First-principles data

When a surface Hf atom (bonded to 4 F and 4 O; 2.2 Å below the adsorbate-free surface's top heavy atom; one of 2 alike) beside intact adsorbed pyridine on fluorinated monoclinic HfO2(-111), with 18.3 F per nm² (coverage 0.76 per nm²) is calculated with HSE06 ΔSCF on r2SCAN+rVV10 geometries (remark: its lab check passed, but had no case like this; the surface is metastable, as it has a lower form; its calibration, in a metal, may not carry over; a bond of the surface opens; less sure for a transition metal in a compound), the Hf 4f7/2 XPS binding energy referred to the vacuum level of the surface before adsorption and calibrated to a single measured peak is 24.83 eV.